First-principles data

formula, space group, system, theory, remark, me* [mₑ]
YNbN2O, Pmc2_1, -, r2SCAN meta-GGA, doubtful, 1.08
nickel dichloride (NiCl2), P6_3mc, "2D form, 1-layer slab", DFT-LDA, doubtful, 1.07
Zn4SnGe3N8, P1, -, GGA-PBEsol, -, 0.15
Mg3Zn2SSe4, C2, -, GGA-PBEsol, -, 0.16
ScSbSe2Te, Cm, -, DFT-LDA, doubtful: the gap is so narrow that the bands may be inverted, 0.50
InGaSSe, Cm, "2D form, 1-layer slab", rev-vdW-DF2, -, 0.32
Ge2SnCl8, C2/m, -, r2SCAN+rVV10, doubtful, 0.83
Li2ScSbS4, P2/m, -, TM, -, 0.71
MgCdTeS, Cm, -, vdW-DF-cx, -, 0.16
Ba2AsH, P4/nmm, -, r2SCAN meta-GGA, -, 0.30
BeTlSbCl6, P3, -, r2SCAN+rVV10, doubtful, 1.40
Na4AgCl5, R-3m, -, TASK, -, 0.73
MgCdTi2N4, Pc, -, GGA-PBEsol, -, 1.19
GaB3N3P, P3m1, -, GLLB-SC, -, 0.38
BaLaAgS3, P2_1/m, -, r2SCAN+D4+SOC, -, 0.78
GaAl3BAs5, Imm2, -, r2SCAN meta-GGA, -, 0.21